Computed values

When LiPuBe₂H₈ (P-3, trigonal) is calculated with DFT-HSE06, the theoretical least direct gap is 1.69 eV.
When Rb₂P₃ (Fddd, orthorhombic) is calculated with DFT-HSE06, the theoretical least direct gap is 1.73 eV and the theoretical band gap with spin-orbit coupling is 1.73 eV.
We ran DFT-HSE06 on Na₂NpTaN₄ (P2/m, monoclinic) and found that its theoretical least direct gap is 2.26 eV.
When CaTi₄(PO₄)₆ (R-3, rhombohedral) is calculated with GW (G0W0@r2SCAN), the theoretical least direct gap is 5.49 eV, the quasiparticle weight at valence top is 0.75 and the quasiparticle weight at conduction bottom is 0.72.
We ran DFT-HSE06 on Ra₂CmTaO₆ (Fm-3m, cubic) and found that its theoretical least direct gap is 4.11 eV and its theoretical band gap with spin-orbit coupling is 3.53 eV.
When Ra3PbO4 (C2/m) is calculated with DFT-r2SCAN, the theoretical least direct gap is 3.12 eV and the theoretical band gap with spin-orbit coupling is 2.80 eV.
When K₂CaEuSb₂ (P-4m2, tetragonal) is calculated with DFT-HSE06, the theoretical least direct gap is 1.85 eV.
When RbLaHgSe₃ (Cmcm, orthorhombic) is calculated with DFT-HSE06, the theoretical least direct gap is 2.24 eV, the theoretical band gap with spin-orbit coupling is 2.10 eV and the theoretical least direct gap with spin-orbit coupling is 2.10 eV.
When C₂₄H₃₀Ho₂O₁₈P₆ (P-1, triclinic) is calculated with DFT-HSE06 (remark: 4f levels left out), the theoretical least direct gap is 5.01 eV.
When Np3S5 (Pnma) is calculated with DFT-HSE06, the theoretical least direct gap is 1.15 eV.
We ran DFT-HSE06 on In₃NpBr₇ (Cm, monoclinic) and found that its theoretical least direct gap is 1.13 eV.
When Np₂AsON (P3m1, trigonal) is calculated with DFT-HSE06, the theoretical least direct gap is 1.18 eV.